compound & case & method & remark & result \\
\hline
gas-phase reaction SeI2 + NH3 → SeI(NH2) + HI & - & ωB97M(2)//PBE0-D3(BJ) & not checked against measurements; the barrier from the reactants' complex may be much higher & ΔH‡ (298 K), one step, relative to separated reactants 66.1 kJ mol⁻¹ \\
Si(100)-(2×1), with one Cl on each dimer atom & etch step H(g) → H (on its neighbour Si), with the surface's Si-Si parted (the first reaction of H• near the Si-Si back bond of (*Si)2(*SiCl)SiCl), 1.18 nm² cell & transition-state theory on RPBE//r²SCAN+rVV10 & r2SCAN+rVV10 missed its lab check on barriers; a lower path may exist; another bond may react more easily; semilocal DFT tends to lower or remove radicals' barriers; the saddle may be that of another motion & log10 of the rate in s⁻¹ at which a free site reacts over the barrier with the gas at 1 Torr, 25 °C 1.6; log10 of the rate in s⁻¹ at which a free site reacts over the barrier with the gas at 1 Torr, 250 °C 3.2; log10 of the rate in s⁻¹ at which a free site reacts over the barrier with the gas at 1 Torr, 600 °C 4.1 \\
Al(111)/w-Al$_{0.67}$Sc$_{0.33}$N(0001)/Al(111) capacitor in short circuit & 8 cation planes thick, ordered alloy with zigzag chains of the rarer cation, fcc Al strained to fit the film, abrupt single-domain model, with 1/3 N removed for each outermost cation at its top interface, polarized away from the top interface & PBEsol on r²SCAN+rVV10 geometries & not checked against measurements; an electrode reconstructed in the reference capacitor & electron barrier shift ΔΦ$_e$ at the upper interface (nonstoichiometric minus stoichiometric) -0.19 eV \\
GaN (P63mc) with Sn on 2.78% of the Ga sites (1.2×10²¹ cm⁻³) & periodic array of neutral dopants, at the undoped r2SCAN lattice & r2SCAN & not checked against measurements & mean stress-free linear lattice strain 0.459 %; lattice strain Δc/c₀ at zero stress 0.536 %; strain ⊥ c expected on cell optimisation 0.421 %; dopant-induced linear strain normalized to dopant density 3.76 Å3; calculated ΔE$_g$ from dopant-induced strain only -0.096 eV \\